Computed values

| compound | symmetry | theory | DOS at E_F [per eV per atom] |
|---|---|---|---|
| NdFe4Sb12 | Im-3 | DFT-r2SCAN | 0.21 |
| Mg5 Pd10 Si16 | F-43m | DFT-r2SCAN | 0.20 |
| SrAuAs2 | Cmcm | DFT-r2SCAN | 0.39 |
| Au2 Ca2 In1 | Immm | DFT-r2SCAN | 0.48 |
| B4 Hf1 Mn1 | P6/mmm | DFT-r2SCAN | 0.12 |
| Al1 Ni1 Tm1 | P-62m | DFT-r2SCAN | 0.70 |
| Mg1 Pd2 Y3 | P4/mmm | DFT-r2SCAN | 0.71 |
| Al1 C1 Cr1 Y2 | P4/mmm | DFT-r2SCAN | 0.34 |
| LaCu2Al5 | Immm | DFT-r2SCAN | 0.29 |
| F6 Mn3 O2 | Pc | r²SCAN+U | 0.017 |
| Fe6 Sc1 Ti5 | Immm | DFT-r2SCAN | 0.21 |
| Ca2 Ge1 Mg1 N1 | P4/mmm | DFT-r2SCAN | 0.36 |